* SrBi in P63/mmc, No. 194, compare: mixture: PBEsol against the same mixture PBEsol energy relative to the mixture of competing phases 23 meV atom⁻¹
* Ni3CdInS2 in R-3m, No. 166, compare: mixture: PBEsol against the same mixture PBEsol energy relative to the mixture of competing phases -17 meV atom⁻¹